crystal & system & theory & remark & electronic energy of reaction [eV] & free energy of reaction, ΔG$_r$, at 200 °C and a partial pressure of 1 bar for each gas [eV] & free energy of reaction, ΔG$_r$, at 300 °C and a partial pressure of 1 bar for each gas [eV] & free energy of reaction, ΔG$_r$, at 400 °C and a partial pressure of 1 bar for each gas [eV] \\
\hline
reaction Rh(MeCp)(chd)(g) + 1/4 CH3CH2OH(g) → Rh(s) + C6H6(g) + 1/4 CH2CO(g) + 3 C2H2(g) + 2 H2(g) & chd: 1,3-cyclohexadiene & r²SCAN+rVV10//rev-vdW-DF2 & this method missed its lab check, putting depositions too far uphill & 7.93 & 3.61 & 2.85 & 2.10 \\
reaction Mo(PhMe)2(g) + 28/3 O3(g) → Mo(s) + 14 CO2(g) + 8 H2(g) & - & RPBE//rev-vdW-DF2 & this method missed its lab check, putting depositions too far uphill & -68.86 & -76.93 & -78.41 & -79.89 \\
reaction Ir(EtCp)(chd)(g) + 69/2 N2O(g) → Ir(s) + 13 CO2(g) + 69/2 N2(g) + 17/2 H2O(g) & chd: 1,3-cyclohexadiene & rev-vdW-DF2 & this method missed its lab check, putting depositions too far uphill & -81.63 & -98.00 & -101.09 & -104.24 \\
reaction 1/2 [RuCl2(CO)3]2(g) + 1/3 B2H6(g) → Ru(s) + 2/3 BCl3(g) + 3 CO(g) + H2(g) & - & RPBE//rev-vdW-DF2 & this method missed its lab check, putting depositions too far uphill & 1.86 & -1.03 & -1.57 & -2.09 \\
the reaction Ru(acac)3(g) + SiH4(g) → RuSi(s) + 3 CH3CHO(g) + 3 C2H4(g) + 3 CO(g) + 1/2 H2(g) & acac: acetylacetonate & rev-vdW-DF2 & this method missed its lab check, putting depositions too far uphill & 4.51 & -1.83 & -3.05 & -4.26 \\
reaction 3 Ir(acac)3(g) + 5 SiH4(g) → Ir3Si5(s) + 9/2 CH3CHCH2(g) + 9 CH2CO(g) + 9/2 C2H4(g) + 9/2 CO2(g) + 10 H2(g) & acac: acetylacetonate & RPBE//rev-vdW-DF2 & this method missed its lab check, putting depositions too far uphill & 3.75 & -16.42 & -20.18 & -23.92 \\
the reaction TiI4(g) + 4 SiH4(g) → TiSi2(s) + 2 SiI2(g) + 8 H2(g) & - & r²SCAN+rVV10//rev-vdW-DF2 & this method missed its lab check, putting depositions too far uphill & 3.10 & 0.02 & -0.56 & -1.15 \\
reaction MoH2Cp2(g) + 2 SiHCl3(g) + 2 H2(g) → MoSi2(s) + 2 CpH(g) + 6 HCl(g) & - & rev-vdW-DF2 & this method missed its lab check, putting depositions too far uphill & 3.23 & 1.15 & 0.71 & 0.28 \\
reaction Ni(iPr-dad)2(g) + 25/2 AlH(CH3)2(g) → NiAl(s) + 23/2 AlH2(CH3)(g) + 17/2 CH3CCH(g) + 4 HCN(g) + 12 H2(g) & iPr-dad: 1,4-diisopropyl-1,4-diazabutadiene & rev-vdW-DF2 & this method missed its lab check, putting depositions too far uphill & 32.70 & 13.80 & 10.69 & 7.60 \\
reaction 3 RhF6(g) + 17/6 Si3H8(g) → Rh3Si4(s) + 9/2 SiF4(g) + 34/3 H2(g) & - & r²SCAN+rVV10//rev-vdW-DF2 & this method missed its lab check, putting depositions too far uphill & -53.23 & -58.18 & -59.12 & -60.07 \\
reaction Ti(N(CH3)2)2Cl2(g) + 3 Al(CH3)3(g) → Al3Ti(s) + 2 CH3NCH2(g) + 9/2 C2H6(g) + 2 HCl(g) & - & rev-vdW-DF2 & this method missed its lab check, putting depositions too far uphill & 1.75 & -0.03 & -0.40 & -0.75 \\
the reaction [ScCl3]2(g) → 2 ScCl3(s) & - & optB88-vdW//rev-vdW-DF2 & this method missed its lab check, putting depositions too far uphill & -3.13 & -1.88 & -1.63 & -1.39 \\